We ran r2SCAN meta-GGA on WC in contact with Si (001) and found that its interface energy is 2.43 J/m².
We ran dielectric-dependent PBE0 on the interface between a-AlSmO3 and Si (remark: a learned potential made the glass; this method failed its lab check; 4f levels left out) and found that its computed insulator gap is 6.227 eV.
We ran r²SCAN with HSE06 band edges on NiSi2 on Si(001), with segregated Ga (remark: this method failed its lab check) and found that its electron barrier is 0.35 eV and its hole barrier is 0.77 eV.
We ran HSE06 hybrid DFT on P-4m2 Ga2AsP(112) [zincblende (110)] on I-42d ZnGeP2(110), fit 3 (remark: not checked against measurements) and found that its valence offset (film less substrate) is 0.23 eV and its conduction offset (film less substrate) is 0.13 eV.
When MgS0.75Se0.0625Te0.1875/Zn0.125Mg0.875S0.9375Te0.0625 on InP(001) is calculated with HSE06 with spin–orbit coupling, the electron barrier from the first layer into the second is -0.069 eV, the hole barrier from the first layer into the second is 0.182 eV, the computed first layer's gap is 3.287 eV and the computed second layer's gap is 3.400 eV.
We ran r2SCAN meta-GGA on TiGe2 in contact with GaSb (110) and found that its interface energy is 1.11 J/m².
When I-42d ZnSnP2(110) on P-4m2 AlGaAs2(112) [zincblende (110)], fit 3 is calculated with r²SCAN+rVV10, the work of separation is 1.88 J/m², the shortest distance across is 2.35 Å and the interface dipole is 0.06 eV.
We ran r²SCAN+rVV10 on hexagonal Zr (10-10) grown on tetragonal TaAs (101) and found that its work of separation is 3.66 J/m², its shortest distance across is 2.58 Å and its contact potential is -0.98 eV.
We ran r2SCAN meta-GGA on C54-TiSi2(311)/Si(111) interface with Co substituted for Ti (1.3·10¹⁴ at./cm²) (remark: another sort of site lies lower; an idealized interface; this method failed its lab check) and found that its electron barrier is 0.34 eV and its hole barrier is 0.44 eV.
We ran HSE06 with spin–orbit coupling on Zn0.0625Mg0.9375Se/CdS0.5625Se0.4375 on InP(001) and found that its electron barrier from the first layer into the second is -1.183 eV, its hole barrier from the first layer into the second is -0.519 eV, its computed first layer's gap is 3.398 eV and its computed second layer's gap is 1.697 eV.
When Al (111) deposited on Ca-terminated orthorhombic perovskite-structured CaZrO3 (010) is calculated with r²SCAN+rVV10, the spacing is 2.43 Å.
We ran r²SCAN with hybrid band edges on the interface between a-GeMgO3 and 4H-SiC (remark: a learned potential made the glass) and found that its hole barrier is 2.946 eV.
We ran r2SCAN meta-GGA on CoSi2 in contact with 4H-SiC (000-1) and found that its interface energy is 2.04 J/m².
When orthorhombic MoP2 (010) grown on monoclinic GaTe (20-1) is calculated with r²SCAN+rVV10, the shortest distance across is 3.00 Å and the interface dipole is 0.53 eV.
When an antifluorite Na2Te (111)/hexagonal CdSe (0001)A heterostructure is calculated with r²SCAN+rVV10 with HSE06 band edges, the valence offset (film less substrate) is -0.24 eV and the conduction offset (film less substrate) is 1.02 eV.
We ran r²SCAN+rVV10 on I4/mcm Ta5Ge3(110) on Fm-3m ZrO2(110) and found that its shortest distance across is 1.99 Å and its interface dipole is 1.54 eV.
We ran r²SCAN+rVV10 on La (001) deposited on BaO-terminated cubic perovskite-structured BaZrO3 (001) (remark: this method failed its lab check) and found that its work of separation is 1.13 J/m², its work of adhesion (at most twice the metal's surface energy) is 1.13 J/m² and its contact angle is 70 degrees.
When a tetragonal SrMoO4 (001)/monoclinic As2Te3 (001) heterostructure is calculated with r²SCAN+rVV10 with HSE06 band edges, the valence offset (film less substrate) is -3.29 eV and the conduction offset (film less substrate) is 1.23 eV.
We ran r²SCAN+rVV10 with HSE06 band edges on hexagonal V2AlC (10-10)/tetragonal GeO2 (100) (remark: this method failed a lab check: a barrier's change between two metals on one substrate) and found that its electron barrier is -0.06 eV and its hole barrier is 3.81 eV.
We ran r2SCAN meta-GGA on Hf in contact with CdS (000-1) and found that its interface energy is -1.29 J/m².
When TiB2 in contact with AlGaN2 (0001) is calculated with r2SCAN meta-GGA, the interface energy is 0.74 J/m².
When orthorhombic Pd3Te2 (110) grown on TaN (11-20) [P-6m2] is calculated with r²SCAN+rVV10, the work of separation is 2.97 J/m², the shortest distance across is 2.09 Å and the contact potential is 0.26 eV.
When a-Al2O3 with a crystalline Nb3ZrC4 overlayer, with 4.5 interfacial O atoms per nm² is calculated with r²SCAN with HSE06 band edges (remark: a learned potential made the glass; doubtful), the hole barrier is 4.347 eV.
We ran r²SCAN with HSE06's opening on amorphous SiO2/largely crystalline HfO2 with an oxide layer of 75% Sr and 25% Y (remark: a learned potential made the glass) and found that its computed slab gap is 4.767 eV.
We ran r²SCAN+rVV10 on hexagonal Mg (0001) grown on hexagonal La (0001) and found that its work of separation is 1.52 J/m², its shortest distance across is 3.18 Å and its contact potential is 0.48 eV.
We ran r²SCAN with HSE06 band edges on ZrSi in contact with Si (110), with interfacial S (remark: this method failed its lab check) and found that its electron barrier is 0.33 eV and its hole barrier is 0.79 eV.
When Sc3Si5 in contact with Si (111), with interfacial Sn is calculated with r2SCAN meta-GGA, the interface energy is 0.66 J/m².
We ran r²SCAN+rVV10 on ZrNCl monolayer in contact with Ti (0001) (remark: the sheet didn't stay whole) and found that its unrelaxed work of separation is 1.354 J/m², its spacing is 2.316 Å, its work function of the contact is 4.510 eV and its change of vacuum level on adding the sheet is -0.140 eV.
When LaSn3 in contact with H-terminated diamond (110) is calculated with r2SCAN meta-GGA, the interface energy is -0.23 J/m².
We ran r²SCAN with hybrid band edges on the interface between a-Zr0.7Zn0.3O1.24N0.31 and 4H-SiC (remark: a learned potential made the glass; this method failed a lab check: barrier for electrons) and found that its electron barrier is -0.022 eV.
When a-Al2O3 with a crystalline Re3Ni overlayer, with 2 interfacial O atoms per nm² is calculated with r²SCAN with HSE06 band edges (remark: a learned potential made the glass; doubtful), the hole barrier is 3.848 eV.
When monoclinic Pd5B2 (11-1) grown on cubic LaN (100) is calculated with r²SCAN+rVV10 (remark: this method failed a lab check: work of separation), the work of separation is 1.87 J/m².